{"formula": "crystalline BP (F-43m) containing 3.12 Be_B impurities per hundred B sites (1.3×10²¹ cm⁻³)", "case": "periodic array of neutral dopants, at the undoped r2SCAN lattice, site symmetry -43m", "xc": "r2SCAN", "remark": "not checked against measurements", "mean radius R1 of the first coordination shell of Be [Å]": 2.039, "Be off-center displacement [Å]": 0.00, "mean nearest-neighbour distance at the substitution site in the pristine host [Å]": 1.964}